Calculated properties

When CsCuMn2Cl8 (P-3) is calculated with r2SCAN+U+rVV10, the chlorine 3p occupation number per atom is 5.6 and the Cl 3p-band center vs. VBM (occupied states) is -2.14 eV.

When HfMn6Co6 (#71) is calculated with DFT-r2SCAN, the hafnium electric field gradient (V_zz) is 6.46 ×10²¹ V/m², the EFG asymmetry parameter η at the Hf site is 0.12, the magnitude of the Hf quadrupole coupling constant is 526 MHz and the highest-frequency Hf NQR line is 113 MHz.

When YScAs2 (#123) is calculated with DFT-r2SCAN, the ⟨ε_2^inter⟩ (800–2500 nm) is 7.4.

We ran DFT-r2SCAN on EuAsO2Br (#11) and found that its arsenic 4p occupation number per atom is 1.7, its As 4p-band center vs. VBM (occupied states) is -6.89 eV, its oxygen 2p occupation number per atom is 4.6, its O 2p-band center vs. VBM (occupied states) is -6.22 eV, its bromine 4p occupation number per atom is 5.4 and its Br 4p-band center vs. VBM (occupied states) is -4.74 eV.

We ran r2SCAN+rVV10 on AcNpN2I (#11) and found that its conduction-band effective mass is 11.00 m0.

When Ba2MnTeO6 (#225) is calculated with r2SCAN+U shifted to the HSE06 gap, the absorption coefficient at 589 nm from direct transitions is 0.00 per μm and the limiting efficiency of a 0.5-micrometre-thick solar cell based on the direct absorption spectrum is 3.2 %.

We ran r2SCAN+U on CuNiCrO4 (Imma) and found that its density of electronic states at ε_F is 0.30 per eV per atom.

We ran DFT-r2SCAN on Sc4Mo2Ga3C3 (#15) (remark: metallic, and in good metals electrons carry most of the heat) and found that its B/G ratio is 1.65, its P-wave velocity V_P is 6.59 km/s, its S-wave velocity V_S is 3.82 km/s, its mean sound velocity v_m is 4.23 km/s, its Debye temperature T_D is 509 K and its glass limit of κ_lat is 1.3 W/(m·K).